Calculated properties

ωB97M-V//ωB97X-D3(BJ) gives gaseous HfCl(NH2) (name: amidochlorohafnium) (remark: the spin-orbit correction may lower a closed shell slightly too much) a Hf 6s character of the orbital vacated on vertical ionization of 62 %, a Hf 5d character of the orbital vacated on vertical ionization of 31 %, a proportion of the orbital vacated on vertical ionisation lying outside the occupied shells of the free atoms of 5 % and a root-mean-square radius of the orbital emptied on vertical ionisation of 1.8 angstrom.
ωB97M-V//ωB97X-D3(BJ) gives gaseous Hf(OEt)2 (name: diethoxohafnium) a Hf 6s character of the orbital vacated on vertical ionization of 69 %, a Hf 5d character of the orbital vacated on vertical ionization of 24 %, a proportion of the orbital vacated on vertical ionisation lying outside the occupied shells of the free atoms of 4 % and a root-mean-square radius of the orbital emptied on vertical ionisation of 1.9 angstrom.
ωB97M-V//ωB97X-D3(BJ) gives gaseous HfOI (name: iodooxohafnium) a Hf 6s character of the orbital vacated on vertical ionization of 59 %, a Hf 5d character of the orbital vacated on vertical ionization of 25 %, an I 5p character of the orbital vacated on vertical ionization of 4 %, a proportion of the orbital vacated on vertical ionisation lying outside the occupied shells of the free atoms of 10 % and a root-mean-square radius of the orbital emptied on vertical ionisation of 1.9 angstrom.
ωB97M-V//ωB97X-D3(BJ) gives gaseous HfCl2(NH3) (name: amminedichlorohafnium) (remark: spin-contaminated) a Hf 6s character of the orbital vacated on vertical ionization of 45 %, a Hf 5d character of the orbital vacated on vertical ionization of 44 %, a proportion of the orbital vacated on vertical ionisation lying outside the occupied shells of the free atoms of 6 % and a root-mean-square radius of the orbital emptied on vertical ionisation of 1.8 angstrom.
ωB97M-V//ωB97X-D3(BJ) gives gaseous HfF(NH2) (name: amidofluorohafnium) (remark: the spin-orbit correction may lower a closed shell slightly too much) a Hf 6s character of the orbital vacated on vertical ionization of 68 %, a Hf 5d character of the orbital vacated on vertical ionization of 24 %, a proportion of the orbital vacated on vertical ionisation lying outside the occupied shells of the free atoms of 6 % and a root-mean-square radius of the orbital emptied on vertical ionisation of 1.8 angstrom.
ωB97M-V//ωB97X-D3(BJ) gives gaseous HfS (name: hafnium monosulfide) a Hf 6s character of the orbital vacated on vertical ionization of 73 %, a Hf 5d character of the orbital vacated on vertical ionization of 19 %, a proportion of the orbital vacated on vertical ionisation lying outside the occupied shells of the free atoms of 5 % and a root-mean-square radius of the orbital emptied on vertical ionisation of 1.9 angstrom.
ωB97M-V//ωB97X-D3(BJ) predicts that gaseous HfI(NMe2) (name: (dimethylamido)iodohafnium) has a Hf 6s character of the orbital vacated on vertical ionization of 54 %, a Hf 5d character of the orbital vacated on vertical ionization of 37 %, a proportion of the orbital vacated on vertical ionisation lying outside the occupied shells of the free atoms of 5 % and a root-mean-square radius of the orbital emptied on vertical ionisation of 1.9 angstrom.
ωB97M-V//ωB97X-D3(BJ) gives gaseous HfCl(OMe) (name: chloro(methoxo)hafnium) (remark: the spin-orbit correction may lower a closed shell slightly too much) a Hf 6s character of the orbital vacated on vertical ionization of 65 %, a Hf 5d character of the orbital vacated on vertical ionization of 30 % and a root-mean-square radius of the orbital emptied on vertical ionisation of 1.8 angstrom.
ωB97M-V//ωB97X-D3(BJ) predicts that gaseous Hf(OH)2 (name: dihydroxohafnium) has a Hf 6s character of the orbital vacated on vertical ionization of 70 %, a Hf 5d character of the orbital vacated on vertical ionization of 25 %, a proportion of the orbital vacated on vertical ionisation lying outside the occupied shells of the free atoms of 4 % and a root-mean-square radius of the orbital emptied on vertical ionisation of 1.8 angstrom.